- RuCrMo2N4 (P-3m1, No. 164), P-3m1 ordering, 9% unlike pairs: optB86b-vdW (remark: doubtful: it includes the strain energy of another functional's geometry) relative energy vs. the P-3m1 ordering with 18% heteroatomic pairs 85.47 meV per atom